Q: What does r2SCAN ΔSCF on r2SCAN+rVV10 geometries give for a C atom (bonded to H and 2 C; one of 4 alike) of intact adsorbed MgCp2 on amorphous SiO₂ with 4.1 OH groups/nm² (surface coverage 0.69 nm⁻²) (remark: not checked against measurements; one small patch, and a learned potential made the glass; the surface is metastable, as it has a lower form; partly dissociated, with a bond stretched by over 18%)?
A: The C 1s BE shift from Cp2Mg vapor (reference atom: C bonded to H, 2 C and Mg) is -1.25 eV, the initial-state part of the C 1s shift (relative to C bonded to H, 2 C and Mg in gaseous MgCp2) is -0.57 eV and the final-state (screening) part of the C 1s shift (relative to C bonded to H, 2 C and Mg in gaseous MgCp2) is -0.68 eV.